crystal & symmetry & case & theory & remark & result \\
\hline
unimolecular decomposition of SiFBr$_2$(g) to SiFBr(g) and Br(g) & - & - & PBE0-D3(BJ)//ωB97X-D3(BJ) & not checked against measurements & bond strength (BDE, 0 K) 2.27 eV \\
Si(OEt)4 adsorbed on Si0.5Ge0.5(100)-(2×1), with one Cl on each dimer atom & - & coverage 0.82 per nm², intact & RPBE-D3//r²SCAN+rVV10 & not checked against measurements; one random arrangement of the alloy & energy of adsorption, negative when adsorption is favorable -0.56 eV \\
aqueous PO(OH)$_2$-OPO(OH)$_2$ + HF reaction (P–O cleavage, cluster model of phosphosilicate glass) & - & 3 further explicit waters, etchant at 1 mol/L, associative path & ωB97M-V/SMD//B3LYP-D4 & this method missed its lab check & electronic complexation energy (reactant complex minus separated reactants) -83.8 kJ mol⁻¹; electronic energy of TS1 (P–F bond formation and H transfer) relative to the separated reactants -11.8 kJ mol⁻¹; relative electronic energy of the first intermediate (adduct, separated reactants = 0) -32.6 kJ mol⁻¹; ΔE(TS2, H transfer) relative to separated reactants -31.0 kJ mol⁻¹; ΔE$_{elec}$ of INT2 (adduct) vs. separated reactants -58.4 kJ mol⁻¹; relative electronic energy of TS3 (P–O scission with H transfer, separated reactants = 0) -44.9 kJ mol⁻¹ \\
(101) surface of anatase TiO$_2$, initially clean, following adsorption of 0.9 HBr nm⁻² & - & 1.16 nm² cell & r²SCAN+rVV10 & - & vacuum-level shift ΔE$_{vac}$ from the unmodified surface, with the slab-interior potential as reference 0.35 eV \\
clean Mo(110) & - & O atom (in CO; bonded to C, and to Mo of the surface) of reacted COS (split into CO (on Mo) and S (on Mo)), coverage 0.89 per nm² & RPBE ΔSCF on r²SCAN+rVV10 geometries & its lab check passed, but had no case like this; other products may be lower & O 1s core-electron binding energy (CEBE) from E$_F$ on a scale anchored to one measured line 530.97 eV \\
individual Ir ad-atom on Ir(111) whose topmost layer has one in four atoms replaced by Sn & - & - & PBEsol & the same calculation in r2SCAN+rVV10 missed its lab check on metal adatoms; the added element's arrangement is assumed & energy change on adsorbing an isolated atom on the surface (negative if bound) -5.749 eV \\
diamond cubic Si & Fd-3m & interstitial C, neutral, 1e20 defects/cm³ & HSE06 (partly with r²SCAN force constants) + T-matrix and Boltzmann transport & the same calculation in r2SCAN missed its lab check; rough, as its electronic state depends on the k-points; rough, as an atom is too loosely held to be harmonic & mode-averaged phonon-defect scattering rate at ν = 1 THz 0.67 ns⁻¹; mode-averaged phonon-defect scattering rate at ν = 1.5 THz 4.7 ns⁻¹; mode-averaged phonon-defect scattering rate at ν = 2 THz 28 ns⁻¹; mode-averaged phonon-defect scattering rate at ν = 3 THz 290 ns⁻¹; mode-averaged phonon-defect scattering rate at ν = 4 THz 150 ns⁻¹; mode-averaged phonon-defect scattering rate at ν = 6 THz 110 ns⁻¹ \\
the fcc Cu(111) / 7 atomic planes of hcp Ru(0001) / fcc Cu(111) junction & - & listed from the bottom up, matched at 13:12:13 surface cells, strained by up to 1.8%, each crystal's close-packed rows turned from the last one's by 16° then 16°, the two leads aligned & RPBE & the same calculation in r2SCAN missed its lab check; an idealized interface & adhesion energy per unit area between the Ru and the upper Cu 2.58 J/m^2 \\
HfO$_2$(-111) (monoclinic, hydroxylated, 2.3 terminal OH nm⁻² + 2.3 bridging OH nm⁻²) & - & surface Hf atom (bonded to 6 O, and to Cl of the adsorbate; 1.9 Å below the adsorbate-free surface's top heavy atom; one of 2 alike) beside the adsorbed product of the step O-H* + Si2Cl6 → O-Si(SiCl3)Cl2* + HCl (SiCl3 = trichlorosilyl), coverage 0.76 per nm² & PBEsol ΔSCF on r²SCAN+rVV10 geometries & its lab check passed, but had no case like this; its calibration, in a metal, may not carry over; the product may have lower forms; less sure, as electrons probably drifted into a level that the hole pulls down; less sure for a transition metal in a compound & Hf 4f7/2 core-level binding energy (CLBE, from the surface's pre-adsorption vacuum level, aligned to one measured peak) 21.13 eV \\
HfO$_2$ on Si(001) with an interfacial SiO$_2$ layer & - & Si atom (bonded to 1 H at 1.62 Å and 3 Si at 2.34 to 2.37 Å; bonded to the added H; 1.9 Å into the Si from the Si/SiO2 interface at the channel's upper face) at interstitial H (charge +1; 0.9 Å into the Si from the Si/SiO2 interface at the channel's upper face) in a stack & HSE06 & one small model of the interface & IAO-derived net atomic charge q(Si) in the ground state 0.12 e \\
gas-phase dissociative ionization e⁻ + TaCl5(SMe2) → TaCl4(SMe2)⁺ + Cl + 2 e⁻ & - & - & r²SCAN-D4//ωB97X-D3(BJ) & not checked against measurements & thermochemical onset at 0 K 10.22 eV \\
hydrolytic Si–O cleavage facilitated by aqueous H$_2$PO$_4$⁻ in a Si(OH)$_2$F-OSiH$_3$ cluster representing SiO$_2$ & - & 3 further explicit waters, etchant at 1 mol/L, associative path & PBE0-D3(BJ)/SMD//B3LYP-D4 & this method missed its lab check & reactant-complex free energy at 25 °C, referenced to the free reactants -10.0 kJ mol⁻¹; Gibbs free energy of the first transition state (Si-O bond formation) relative to the separated reactants at 25 °C 40.7 kJ mol⁻¹; relative free energy ΔG of the adduct IM1 at 25 °C (separated reactants taken as zero) 24.6 kJ mol⁻¹; Gibbs free energy change from the separated reactants to the second intermediate, an adduct, at 25 °C 28.9 kJ mol⁻¹; relative Gibbs energy of TS3 (Si-O scission and H transfer, 25 °C, separated reactants = 0) 47.1 kJ mol⁻¹; ΔG of the product complex vs. separated reactants (25 °C) 6.8 kJ mol⁻¹ \\